With optB88-vdW//r2SCAN+rVV10, we obtain for the reaction O-H* + HfCp2Me2 → O-Hf(C5H5)Me2* + CpH (HfCp2Me2 = bis(cyclopentadienyl)dimethylhafnium) at a full inhibitor layer of butanethiol (bound by BuSH + OH* → C4H9S* + H2O; 3.3 per nm²) on amorphous HfO2 with 6.7 OH/nm² (A = 1.19 nm² per cell) (remark: not checked against measurements; a surface atom is drawn up, over an unknown barrier; one patch of a glass that a learned potential made; the separated products may be too high) a reaction energy (from the separated reactants to the separated products) of 0.57 eV.

Calculations on the reaction O-H* + WF6 → O-WF5* + HF (first ligand exchange) on wurtzite-phase ZnO(0001) ALD starting surface with 5.6 bridging hydroxyls (OH) per nm² (A = 1.08 nm² per surface cell) with ωB97M-V//r2SCAN+rVV10 (remark: not checked against measurements; the polar slab has an unscreened field) yield a reaction energy (from the separated reactants to the separated products) of -1.74 eV, a reaction energy (from the separated reactants to the separated products, at the best site found) of -1.87 eV, a reaction energy (from the separated reactants to the adsorbed products, before desorption) of -2.47 eV and a desorption energy of the gaseous product of 0.73 eV.